* GeSc2SeTe3 (Imm2), (010) surface, 5.8 Å film: r²SCAN ionization potential (IP) 4.78 eV
* Cd2ZnSe3 (I-4m2), (100) surface, 4.3 Å film: PBE+D3(BJ) ionization potential (IP) 5.77 eV
* orthorhombic Cu₂S₂Se₂W (No. 35), nanosheet, 1L: optB88-vdW (remark: doubtful) ionization potential (IP) 5.67 eV
* orthorhombic NbO₅Ta(100) slab (No. 31), 9.5 Å slab: HSE06@PBE ionization potential (IP) 7.28 eV
* 4H-Ge (P63/mmc), (0001) surface, 19.7 Å film, hydrogen-capped: r²SCAN ionization potential (IP) 4.40 eV
* monoclinic AlCu₃In₂O₆(100) slab (No. 12), 7.0 Å slab: PBE+U+D3(BJ) ionization potential (IP) 5.66 eV
* monoclinic AlAs₂B₃P₂(010) slab (No. 8), 3.4 Å slab: GGA-PBE ionization potential (IP) 5.47 eV
* BiSbTe3 (R3m), sheet, 2 layers: r²SCAN+rVV10 (remark: doubtful) ionization potential (IP) 4.86 eV
* Si-I(110) slab, 5.8-Å-thick slab passivated with hydrogen: GGA-PBE ionization potential (IP) 4.87 eV
* SiO2, (100) film, about 8 Å thick, with S for the outermost O: DFT-LDA ionization potential (IP) 6.73 eV
* HgZnS2 (R3m), (11-20) surface, 4.0 Å film: AM05 ionization potential (IP) 5.72 eV
* MgO (Fm-3m), (110) surface, 10.5 Å film: PBEsol+D3(BJ) ionization potential (IP) 4.36 eV [lab value: MgO (Fm-3m): ionisation energy = 9.1 eV (UPS)]
* trigonal Al₂AsP(112̄0) slab (No. 156), 5.9 Å slab: DFT-LDA ionization potential (IP) 5.75 eV
* zinc-blende CdSe(110) slab (No. 216), 11.0 Å slab: GGA-PBE ionization potential (IP) 5.69 eV [lab value: CdSe (phase not stated): ionisation energy = 6.62 eV (single crystal, (110) face, 1x1 surface)]
* layered hexagonal AlN(112̄0) slab, 13.2 Å slab: GGA-PBE ionization potential (IP) 4.67 eV [lab value: AlN (P63mc): ionisation energy = 9.5 eV (air-exposed epitaxial film, unchanged after sputter and anneal, synchrotron ARUPS)]
* InSbSeTe2 (R3m), sheet, 1 layer: DFT-LDA (remark: doubtful) ionization potential (IP) 5.49 eV
* trigonal Te(0001) slab, 6.0 Å slab: GGA-PBE ionization potential (IP) 5.30 eV [lab value: Te (P3121): ionisation energy = 4.9 eV (sum of gap and electron affinity)]
* hexagonal HfSSe (No. 186), nanosheet, 2L: vdW-DF-cx (remark: doubtful) ionization potential (IP) 6.32 eV
* orthorhombic HfO₄Zr(100) slab (No. 59), 7.1 Å slab: GGA-PBE ionization potential (IP) 5.78 eV
* rhombohedral GeSiSn₂(112̄0) slab (No. 160), 8.5-Å-thick slab passivated with hydrogen: GGA-PBEsol ionization potential (IP) 4.51 eV
* Sn2SSe3 (P21/m), sheet, 2 layers: r²SCAN+D3(BJ) ionization potential (IP) 6.29 eV
* rhombohedral AlInO₃(112̄0) slab (No. 161), 5.2 Å slab: GGA-PBEsol ionization potential (IP) 6.48 eV
* 2H-CuAlO2 (P63/mmc), (11-20) surface, 4.3 Å film: GGA-PBEsol ionization potential (IP) 4.65 eV
* orthorhombic O₄TiZr(100) slab (No. 31), 5.8 Å slab: HSE ionization potential (IP) 8.63 eV
* rock-salt HNa(110) slab, 10.2 Å slab: r²SCAN+D3(BJ) ionization potential (IP) 4.35 eV
* monoclinic BiSb₃Se₄Te₂ (No. 6), nanosheet, 2L: HSE06@PBE (remark: doubtful) ionization potential (IP) 5.58 eV
* β-MgCl2 (P-3m1), sheet, 3 layers: rev-vdW-DF2 ionization potential (IP) 8.22 eV
* tetragonal S₂Sn(110) slab (No. 122), 5.7 Å slab: GGA-PBE ionization potential (IP) 5.79 eV [lab value: S2Sn (P-3m1): ionisation energy = 6.44 eV (single crystal, 300 K, slight surface contamination, possible band bending, XPS)]
* trigonal AsGa₂Sb(112̄0) slab (No. 156), 8.5 Å slab: GGA-PBE ionization potential (IP) 4.95 eV
* monoclinic Ba₂LaNbO₆(010) slab (No. 12), 6.1 Å slab: GGA-PBE ionization potential (IP) 4.57 eV
* monoclinic N₂OSiTi(010) slab (No. 9), 11.6 Å slab: TPSS ionization potential (IP) 5.16 eV
* GeS₄Sn, nanosheet: PBE+D3(BJ) ionization potential (IP) 6.36 eV